hexagonal TaWN2(11-20) in P-6m2 (t_film = 7.3 Å) was studied in r²SCAN, where its density of states within about 0.2 eV of the Fermi energy equals 0.441 states/eV per atom. Within rev-vdW-DF2, a sheet of monoclinic CrMnP2S6 in C2 (2L) is found to have a density of states within about 0.2 eV of the Fermi energy of 0.223 states/eV per atom, a spin polarisation near the Fermi level of -93.17 % and a largest local spin magnetic moment μ_spin of 3.938 μ_B. Within DFT-LDA, rhombohedral RuNiAl4(11-20) in R-3m (t_film = 6.1 Å) is found to have a density of states within about 0.2 eV of the Fermi energy of 0.521 states/eV per atom. The (010) surface of PtNiSi2 in Pmc21 (5.9 Å film) was studied in r2SCAN+SOC, where its density of states within about 0.2 eV of the Fermi energy equals 0.612 states/eV per atom. WTiSi2 in P-6m2 was studied in DFT-LDA, where its density of states within about 0.2 eV of the Fermi energy equals 0.436 states/eV per atom and its mean Fermi velocity ⟨v_F⟩ equals 4.409 10⁵ m/s. Within GGA-PBE, orthorhombic HfTiSi2(010) in Pmc21 (t_film = 10.3 Å) is found to have a density of states within about 0.2 eV of the Fermi energy of 0.705 states/eV per atom. monoclinic HfZrSi2 in P21/m was studied in GGA-PBE, where its density of states within about 0.2 eV of the Fermi energy equals 0.242 states/eV per atom. orthorhombic MoGe2(010) (t_film = 3.5 Å) was studied in GGA-PBEsol, where its density of states within about 0.2 eV of the Fermi energy equals 0.658 states/eV per atom. Within PW91, bcc In(110) (t_film = 13.1 Å) (remark: doubtful) is found to have a density of states within about 0.2 eV of the Fermi energy of 0.538 states/eV per atom. Within r²SCAN, the (001) surface of PdNiSi2 in P21/m (5.9 Å film) is found to have a density of states within about 0.2 eV of the Fermi energy of 0.509 states/eV per atom. orthorhombic TaMoC2(100) in Imm2 (t_film = 8.8 Å) was studied in r²SCAN, where its density of states within about 0.2 eV of the Fermi energy equals 0.502 states/eV per atom. Within DFT-LDA, orthorhombic TiSi(010) in Cmmm (t_film = 8.4 Å) is found to have a density of states within about 0.2 eV of the Fermi energy of 0.895 states/eV per atom. A sheet of hexagonal TaTe2 in P63/mmc (4L) was studied in DFT-LDA, where its density of states within about 0.2 eV of the Fermi energy equals 0.666 states/eV per atom. Within DFT-LDA, trigonal InGaNAs in P3m1 is found to have a density of states within about 0.2 eV of the Fermi energy of 0.309 states/eV per atom and a mean Fermi velocity ⟨v_F⟩ of 3.385 10⁵ m/s. Within GGA-PBE, the (001) surface of beta-FeB in Pnma (8.0 Å film) is found to have a density of states within about 0.2 eV of the Fermi energy of 0.642 states/eV per atom, a spin polarisation near the Fermi level of -32.39 % and a largest local spin magnetic moment μ_spin of 2.043 μ_B. HfZrAu4 in C2/m was studied in GGA-PBE, where its density of states within about 0.2 eV of the Fermi energy equals 0.504 states/eV per atom. monoclinic Pt3Pd2(001) in C2/m (t_film = 8.7 Å) was studied in WC, where its density of states within about 0.2 eV of the Fermi energy equals 1.755 states/eV per atom. A (110) film of CuSn4 (about 8 Å thick) was studied in r²SCAN (remark: doubtful), where its density of states within about 0.2 eV of the Fermi energy equals 0.327 states/eV per atom. Within r²SCAN, tetragonal LaNiSi in I41md is found to have a density of states within about 0.2 eV of the Fermi energy of 0.744 states/eV per atom. tetragonal WMoSi4 in P4/mmm was studied in GGA-PBEsol, where its density of states within about 0.2 eV of the Fermi energy equals 0.087 states/eV per atom. Within GGA-PBE, the (111) surface of L12 Ni3Fe in Pm-3m (4.1 Å film) (remark: doubtful) is found to have a density of states within about 0.2 eV of the Fermi energy of 1.196 states/eV per atom and a spin polarisation near the Fermi level of -67.76 %. hexagonal LiPd(11-20) in P-6m2 (t_film = 5.5 Å) was studied in LDA (VWN) (remark: doubtful), where its density of states within about 0.2 eV of the Fermi energy equals 0.388 states/eV per atom. Within GGA-PBE, monoclinic CoGe(110) (t_film = 3.6 Å) is found to have a density of states within about 0.2 eV of the Fermi energy of 0.955 states/eV per atom. rhombohedral MnNiTe2(11-20) in R-3m (t_film = 3.8 Å) was studied in GGA-PBEsol (remark: doubtful), where its density of states within about 0.2 eV of the Fermi energy equals 0.796 states/eV per atom, its spin polarisation near the Fermi level equals 80.37 % and its largest local spin magnetic moment μ_spin equals 3.829 μ_B.